First-principles data

| Crystal | Symmetry | Functional | Result |
|---|---|---|---|
| Ca5Al | Pnma | r2SCAN | modulus of rigidity 10 GPa; Young's modulus of elasticity 26 GPa |
| InCa | Pm-3m, cubic | r²SCAN+rVV10 | compression modulus 40 GPa |